DFT results

Bi2O2(SO4) (P2_1/c, no. 14); hybrid DFT (HSE06); calculated least direct gap 4.53 eV; density 6.28 g/cm³; energy above competing phases 45 meV/atom